r2SCAN+SOC run on ZrVMoGa4 in I-4m2 finished: average volume per atom = 15.7 A^3/atom
MACE-MPA-0+D3(BJ) (machine-learned potential) run on LiCd2AlTe4 in No. 121 finished: bulk modulus K = 34 GPa